DFT results

Crystal	System	Method	Remark	¹¹⁵In quadrupolar coupling constant C_Q [MHz]	Quadrupolar asymmetry parameter η_Q
amorphous InGaZnO4 of low density (4.75 g/cm³)	In atom (with a share of the trapped electrons; neighbours O at 2.11, 2.13 and 2.21 Å; nearest metal Zn at 2.53 Å; 1.99 Å from the defect) at an O vacancy (charge 0; the missing O was bonded to 1 In and 2 Zn; nearest metals In at 2.0 Å, Zn at 2.2 Å, Zn at 2.6 Å, Ga at 3.1 Å and Ga at 3.3 Å)	r2SCAN	such values missed their lab check, which had only other elements; a learned potential made the glass; includes a lasting rearrangement of the glass; the sign means little, as η is near 1	-445	0.90